First-principles data

Task: estimate the rev-vdW-DF2 result for a sheet of Mg2H2O3 (space group P-3m1) (1 layer).
Answer: energy of cleavage 0.4 J/m²